Calculated properties

GaAs0.5625P0.125Sb0.3125/In0.375Ga0.625As heterojunction, strained to AlAs0.75Sb0.25 (001) by HSE06+SOC → conduction band discontinuity ΔE_c (positive if higher in the second layer) -0.404 eV, valence band discontinuity ΔE_v (positive if higher in the first layer) 0.271 eV, calculated bandgap of the first layer 0.888 eV, calculated bandgap of the second layer 0.754 eV
Si0.78125Ge0.1875Sn0.03125/Si heterojunction, strained to Si (001) by HSE06+SOC → conduction band discontinuity ΔE_c (positive if higher in the second layer) -0.044 eV, valence band discontinuity ΔE_v (positive if higher in the first layer) 0.324 eV, calculated bandgap of the first layer 0.843 eV, calculated bandgap of the second layer 1.123 eV